Compound	Case	Theory	Remark	Thermodynamic threshold energy at 0 K [eV]
gas-phase dissociative ionization e⁻ + AlMe(OiPr) → Al(OiPr) + CH3⁺ + 2 e⁻	-	PBE0-D3(BJ)//ωB97X-D3(BJ)	not checked against measurements	11.45
gas-phase electron-impact dissociative ionization Si2H3 + e⁻ → H⁺ + SiH2Si + 2e⁻	parent molecule: disilenyl radical	PBE0-D3(BJ)//ωB97X-D3(BJ)	not checked against measurements	16.47
gas-phase dissociative electron attachment e⁻ + InMe2 → InMe⁻ + CH3	-	CCSD(T)//ωB97X-D3(BJ)	not checked against measurements	0.87
gas-phase dissociative ionization e⁻ + Si(CH2tBu)Cl3 → SiCl3⁺ + CH2tBu + 2 e⁻	-	PBE0-D3(BJ)//ωB97X-D3(BJ)	not checked against measurements	11.65